Computed values

compound & space group & method & result \\
\hline
Mo$_{2}$Ge & P4/nmm, No. 129 & DFT (PBEsol) & lowest q = 0 optical phonon frequency ν$_{opt}$ (minus sign if imaginary) 99.88 cm⁻¹ \\
NbHfB$_{2}$ & Amm2, No. 38 & MACE-MPA-0 (machine-learned potential) & ΔE$_{f}$ -0.8 eV atom⁻¹ \\